Computed values

compound  space group  case  functional  remark  result
gaseous TiHCl  -  name: chlorohydridotitanium  ωB97M-V//ωB97X-D3(BJ)  a ground state's spin is unsure; spin-contaminated  E(anion, optimized) − E(anion, neutral geometry) -0.05 eV
amorphous Ga-Zn-O with Ga:Zn = 5:1  -  O atom (neighbours Ga at 1.83 Å (which has 4 O), Ga at 1.93 Å (4 O), Ga at 2.13 Å (5 O), Zn at 2.24 Å (4 O)), quenched structure 1, no defects  r²SCAN  not checked against measurements; a learned potential made the glass  initial-state O 1s core-level shift (CLS) from the mean O binding energy in the defect-free film 0.48 eV
gaseous SiFI3⁺  -  doublet, cation of: fluorotriiodosilane  ωB97X-D3(BJ)  -  minimum stockholder (Hirshfeld) spin population at an individual I atom -0.01; maximum Hirshfeld spin population on a single I atom 0.50
Heusler Cu$_2$InTi  Fm$\bar{3}$m  crystal structure from r2SCAN  r2SCAN + SOC + Boltzmann transport with a constant relaxation time  the same calculation in r2SCAN missed its lab check on Hall coefficients for a constant mean free path  weak-field ordinary Hall coefficient at 295 K -2.34 ×10⁻¹⁰ m³/C
nitrogen substituting for oxygen in amorphous indium zinc oxide with In:Zn = 5:1  -  charge -1, as a nitride ion, with N bonded to Zn at 1.93 Å, Zn at 1.94 Å, In at 2.12 Å, In at 2.15 Å  r²SCAN  a learned potential made the glass  highest harmonic wavenumber of the defect with the host atoms frozen 608 1/cm; AIM charge q(N) of that atom -1.50 e
gas-phase dissociation BH(OtBu) → BH + OtBu  -  -  ωB97M-V//ωB97X-D3(BJ)  not checked against measurements  BDE at 0 K 5.09 eV
AlH$_2$[CH3C(NCH3)2] adsorbed on Al/Co-terminated CoAl(110)  -  Me-amd: N,N'-dimethylacetamidinate  r2SCAN+rVV10//rev-vdW-DF2  the same calculation in rev-vdW-DF2 missed its lab check on binding energies; the slab's lower magnetic state isn't used  free energy of adsorption with harmonic vibrational contributions at 200 °C and 10 Pa -2.90 eV; free energy of adsorption with harmonic vibrational contributions at 300 °C and 10 Pa -2.63 eV; free energy of adsorption with harmonic vibrational contributions at 400 °C and 10 Pa -2.36 eV
β-Si3N4(0001) with 6.0 OH and 6.0 NH per nm²  -  bis(dimethylamino)dimethylsilane adsorbed, 1.50 nm² cell  transition-state theory on r2SCAN+rVV10  not checked against measurements; the slab has a lower form  k$_B$ T² d ln k$_{des}$/dT for molecular desorption at 250 °C 0.91 eV; log₁₀ of the Arrhenius prefactor for desorption of the intact molecule, in s⁻¹, at 250 °C 18.2; log10 of the molecular desorption rate constant in s⁻¹ at 150 °C 7.4; log10 of the molecular desorption rate constant in s⁻¹ at 250 °C 9.5; log10 of the molecular desorption rate constant in s⁻¹ at 350 °C 10.9; log10 of the molecular desorption rate constant in s⁻¹ at 450 °C 11.8
gaseous GeMe3(vinyl)  -  -  PBE0-D3(BJ)  -  dipole moment 0.21 D; ε$_{HOMO}$ -7.51 eV; computed H-L gap 7.28 eV; E$_{ZPE}$ 399.2 kJ mol⁻¹; standard-state entropy at 298 K 412 J/(mol K); harmonic vibrational frequency of the most intense IR band 841 1/cm
tantalum(III) nitride  Fm$\bar{3}$m  randomly placed H atoms on N sites, N-site fraction 24%, overall site fraction 12.0/100  PBEsol  the perfect host distorts too; part may come from the host's own distortion  atomic RMSD from ideal lattice sites 0.11 Å; largest principal strain against the perfect crystal at equal volume (in any cell, uncertain by up to 2 points) 0.7 %
gaseous RhOBr  -  name: bromooxorhodium  B2GP-PLYP-D3(BJ)//ωB97X-D3(BJ)  the singlet is spin-contaminated, so the true gap is probably about twice this  singlet energy relative to the triplet (without ZPE) 0.46 eV
gas-phase reaction SnCl3(StBu) → SnCl3(SH) + Me2C=CH2  -  -  PBE0-D3(BJ)  not checked against measurements  enthalpy of activation, ΔH‡, at T = 298 K for one step 168.8 kJ mol⁻¹; Δ‡S (one step, 298 K, 1 bar) 20 J/(mol K)
baddeleyite (zirconium(IV) oxide)  -  Va$_{O}$–Si$_{Zr}$ center, ground-state configuration in each charge state  HSE06  the supercell may bias an open shell's anisotropy; not checked against measurements  gradient of formation energy against tensile biaxial strain, (001) plane, charge -1, p-type limit (E$_F$ at VBM) -57 meV/%; strain derivative of the defect formation energy under uniaxial tension along [100], charge state -1, Fermi level at the VBM -79 meV/%
gaseous OsBr2⁺  -  sextet, cation of: osmium dibromide  PBE0-D3(BJ)//ωB97X-D3(BJ)  -  change in electronic energy from sextet to quartet 0.30 eV
the bcc Mo(110) / one sheet of h-BN / bcc Mo(110) junction  -  listed from the bottom up, matched at 7:9:7 surface cells, strained by up to 1.3%, each crystal's close-packed rows turned from the last one's by 6° then 6°, taking the sheet's zigzag rows  r2SCAN+rVV10  an idealized interface; a layer is distorted or partly rebuilt  interlayer spacing (between the h-BN and the upper Mo) 2.63 Å; shortest B-Mo distance (between the h-BN and the upper Mo) 2.50 Å; shortest N-Mo distance (between the h-BN and the upper Mo) 2.19 Å
chlorine-on-oxygen substitutional defect in amorphous indium-gallium-zinc oxide (In:Ga:Zn molar ratio of 2:3:1)  -  site-averaged value  HISS  a learned potential made the glass; not checked against measurements; some of its traps are shallow in r2SCAN, and may ionise in a larger cell  (1+/1-) transition level below the conduction band -0.25 eV
wurtzite Zn$_{0.67}$Mg$_{0.33}$O:Ge with 2.08% cation-site substitution and 2.08% of cation sites vacant for charge compensation  -  zero stress, single Zn$_{30}$Mg$_{16}$GeO$_{48}$ SQS, homogeneous polarization switching via the nonpolar h-BN-like phase  r2SCAN+rVV10  this method missed its lab check; real films switch at far lower fields  forward-switching intrinsic E$_c$, from the steepest gradient of the energy–polarization path 10.2 MV/cm; intrinsic coercive field from the maximum slope of the switching path, backward 7.6 MV/cm
CH$_2$NH_ads on molybdenum (111)  -  -  rev-vdW-DF2  -  change in zero-point energy upon adsorption 0.03 eV; net atoms-in-molecules (AIM) charge of the adsorbate -0.81 e; work function change upon adsorption at one adsorbate per 1.2 nm² -0.25 eV; highest-frequency harmonic mode of the adsorbate 3354 1/cm
a-SiO$_2$ slab with 4.1 surface OH per nm²  -  reaction O-H* + Hf(MeCp)2Me(OMe) → O-Hf(MeCp)2(OMe)* + CH4 (Hf(MeCp)2Me(OMe) = methoxo(methyl)bis(methylcyclopentadienyl)hafnium) at a full inhibitor layer of trimethoxy(propyl)silane (bound by Si(nPr)(OMe)3 + H* → SiC5H13O2* + CH4O; 2.8 per nm²), less one molecule per cell,, 1.45 nm² supercell  r2SCAN+rVV10  an unconfirmed saddle; one patch of a glass that a learned potential made; the slab has a lower form  reacting H–C bond distance at the saddle point 1.33 Å; reacting Hf–O bond distance at the saddle point 2.81 Å; reacting O–H bond distance at the saddle point 1.28 Å; reacting Hf–C bond distance at the saddle point 2.44 Å
gaseous SbPhCl2  -  name: dichloro(phenyl)antimony  ωB97X-D3(BJ)  -  ZPVE 2.554 eV
amorphous Al2O3 with 7.2 OH per nm², carrying the product of O-H* + MoOCl4 → O-MoOCl3* + HCl  -  reaction MoOCl3* + H2 → MoHOCl2* + HCl, 1.11 nm² cell  optB88-vdW//r2SCAN+rVV10  not checked against measurements; one patch of a glass that a learned potential made; the slab has a lower form  activation energy E$_a$ referenced to the adsorbed state 1.07 eV; transition-state level, with the zero of energy at the separated reactants 0.94 eV; ΔE$_r$ for forming the adsorbed products from the non-interacting reactants 0.71 eV; reaction energy from the separated reactants to the separated products 1.11 eV; desorption energy of the gaseous by-product 0.40 eV
COOH* → CO$_2$* + H* on the Mo/N-terminated β-Mo$_2$N(001) surface  -  -  r2SCAN+rVV10//rev-vdW-DF2  the same calculation in rev-vdW-DF2 missed its lab check  reaction barrier measured from the adsorbed reactant 0.88 eV
amorphous phase of In-Ga-Zn-O with 1:1:4 cation stoichiometry  -  O atom (bonded to 1 Ga and 2 Zn; 2.65 Å from the defect) at interstitial H (charge -1; as a hydroxyl; nearest metals Zn at 2.4 Å, Zn at 2.5 Å, Ga at 2.5 Å, Ga at 2.8 Å and In at 3.2 Å)  r²SCAN  not checked against measurements; a learned potential made the glass; it may ionize in a larger cell; metals trap two of the electrons, and in HSE06 such forms are almost never as stable as charge +1; includes a lasting rearrangement of the glass; without the cell's charged background, about 0.2 eV higher per unit of positive charge; with the core hole its sign may differ  initial-state O 1s core-level shift (CLS) from the mean O binding energy in the defect-free film -0.54 eV; O 1s binding energy shift in the initial-state approximation, relative to the same atom without the defect -0.19 eV
indium gallium zinc oxide  P2/m  Zn$_{Ga}$–Mg$_{Zn}$ center, Ga and Zn ordered in rows, charge 0, spin 1/2, about C1 symmetry, nucleus: O with 1 Mg at 2.00 Å and 3 In at 2.17 to 2.18 Å, 2.85 Å from the atom with the most spin  r2SCAN on HSE06 geometries  -  oxygen-17 quadrupole coupling constant (QCC) 1.90 MHz; site spin magnetisation (Voronoi-cell integration) 0.028 electrons